According to GAM, the (100) surface of Sc2Mn2Ga2C (C2/m) (13.0 Å film) has a net spin moment of 0.92 μB/atom.